DFT results

crystal, symmetry, system, method, remark, result
ZrMoN2, Pnma, -, r2SCAN meta-GGA, -, density of states within about 0.4 eV of the Fermi energy 0.291 states/eV per atom
LaNa2KCl6, "R3, no. 146", "neutral vacancy on the chlorine sublattice (site 2 of 2), 30-atom supercell, referenced to the pure elements", DFT-LDA, doubtful: it includes the strain energy of another functional's geometry, formation enthalpy 4.78 eV
Zn4Ag4Au5, "P-1, no. 2", -, DFT (PBEsol), doubtful, density of states within about 0.4 eV of the Fermi energy 0.302 states/eV per atom
ZrTa2C3, I4/mmm, -, r2SCAN meta-GGA, -, atomic volume 11.7 Å³ per atom
LuLa5O9, "P3m1, no. 156", "neutral vacancy on the oxygen sublattice (site 8 of 9), 45-atom simulation cell", DFT (PBEsol), -, calculated widest band gap in the vicinity of the Fermi level 3.171 eV; calculated energy gap between occupied and unoccupied states 0.243 eV
WO2F2, -, sheet, rVV10+SOC, -, highest zone-center phonon frequency of the computed cell 908.4 cm⁻¹
Zn2CdRb2S4, "C2/m, no. 12", "neutral vacancy on the zinc sublattice, 36-atom simulation cell", r2SCAN meta-GGA, -, average outward breathing displacement of the defect's nearest neighbours 0.177 Å; max. displacement of host atoms 0.445 Å
AuMg2Ba, "R3m, no. 160", "cadmium at the gold position, 1/8 substitution", DFT-LDA, -, density of states within about 0.4 eV of the Fermi energy 0.750 states/eV per atom
Y6SiAs2Se3, C2/m, "neutral As vacancy, 36-atom cell, from the pure elements", HSE06 hybrid DFT, doubtful: it includes the strain energy of another functional's geometry, formation enthalpy 4.23 eV
cubic Ti2C, -, "lanthanum at the titanium position, 1/32 substitution", HISS, -, density of states within about 0.4 eV of the Fermi energy 0.343 states/eV per atom
Na2IrO4, C2/m, "(001) surface, 15.7 Å film", vdW-DF-cx, doubtful: it includes the strain energy of another functional's geometry, specific surface energy 0.58 J/m²
URh2Ge2, P4/nmm, "(100) surface, 8.3 Å film", rVV10, not the ground state, work function φ 4.43 eV
PtRh4(001) slab, "I4/m, no. 87", 7.6 Å slab, DFT-LDA, doubtful: it includes the strain energy of another functional's geometry, specific surface energy 2.93 J/m²
Sn2Ge3Si3, Amm2, "Al substituting for Sn, 1 in 8", r2SCAN meta-GGA, -, substitution energy E_sub 0.10 eV
Zr5Sb3P, "P6_3/mcm, no. 193", "neutral vacancy on the antimony sublattice, 36-atom supercell, referenced to the pure elements", DFT-LDA, doubtful: it includes the strain energy of another functional's geometry, formation enthalpy 3.60 eV
CaAgCu4, I-4m2, -, vdW-DF2, -, density of states within about 0.4 eV of the Fermi energy 0.401 states/eV per atom
LaAlB2O6, R-3, -, r²SCAN+D4, -, static relative permittivity 14.9
SiTe, "Cmc2_1, no. 36", "sheet, thickness of 3 layers", SevenNet-l3i5+D3(BJ) (machine-learned potential), doubtful, energy of cleavage 0.35 J/m²
Zr3NO(0001) slab, "R-3, no. 148", 15.6 Å slab, HSE06 hybrid DFT, -, density of states within about 0.2 eV of the Fermi energy 0.361 states/eV per atom
Y2Pt4InGa, P-3m1, "(10-10) surface, 7.7 Å film", HSE06 hybrid DFT, doubtful: it includes the strain energy of another functional's geometry, specific surface energy 1.71 J/m²
tetragonal InAgSe2, -, "tungsten at the indium position, 1/8 substitution", r2SCAN meta-GGA, -, "lattice parameter a 6.128 Å; unit-cell edge length c 11.88 Å; ⟨dNN⟩ (dopant site, 4-fold coordination) 2.425 Å; change in cell volume per atom -0.733 %"
SnHg2SiAs4(100) slab, "I-4, no. 82", 6.0 Å slab, HSE06 hybrid DFT, doubtful: it includes the strain energy of another functional's geometry, specific surface energy 0.43 J/m²
Ti2Si3C5, "Cm, no. 8", -, r2SCAN meta-GGA, -, lattice parameter a 10.49 Å; b 3.158 Å; unit-cell edge length c 7.877 Å; mass density 3.488 g/cm3; average nearest-neighbor distance ⟨dNN⟩ 1.916 Å; conventional unit cell angle β 118.8 degrees
Pd2ZrMg, "P4/mmm, no. 123", -, r2SCAN meta-GGA, -, heat of formation -0.67 eV per atom